r²SCAN gives PdNiF6 [R-3, #148] a lattice constant a of 4.887 Å, a lattice constant c of 13.50 Å, a density of 4.979 g/cm³ and a mean distance to the nearest neighbour of 1.937 Å. Experiment gives it a = 4.93, c = 13.7 Å (LiSbF6 type).
r²SCAN gives Mg4AgPt3Sb4 [P-43m, #215] an elastic Debye temperature of 258.0 K.
r²SCAN gives Ir10CoNi [I4/mmm, #139] a net moment of 0.27 μB/atom.
GGA-PBEsol gives Co4NiPtGa6 [I4/mmm, #139] (at 10 GPa) a density of states within about 0.4 eV of the Fermi level of 0.406 states/eV per atom.
HSE predicts that ordered AgIn0.5Ga0.5Se0.5Te1.5 [P1, #1] (at 6 GPa) (remark: without LO-TO splitting) has a top optical phonon of 262 cm-1.
G0W0+BSE gives SiC [P3m1] (+3% biaxial strain in the (11-20) plane, other dimensions held) a refractive index at 589 nm with excitons of 2.699. When unstrained SiC (phase not stated) is measured, the refractive index is 2.67 (at 589 nm).
DFT-LDA predicts that ordered Hf0.5Ti0.5Cu2In [P4/mmm, #123] has a density of states within about 0.2 eV of the Fermi level of 0.419 states/eV per atom.
LDA+U predicts that NaBTiO4 [I-4, #82] (remark: doubtful) has a mean electron mass of 1.85 m_e.
GW (G0W0 from HSE06) gives ordered KGa0.5In0.5O2 [P2/m, #10] a theoretical band gap of 4.75 eV.
HSE predicts that YB2 [I4/mmm, #139] has an energy of formation of 0.41 eV/atom.
revTPSS gives B2GaAl2N5 [I-4m2, #119] a mean electron mass of 0.50 m_e.
r²SCAN predicts that NaIn3Sb2Te2 [P-4m2, #115] has a lowest optical phonon at the zone centre (negative if imaginary) of 28.18 cm⁻¹.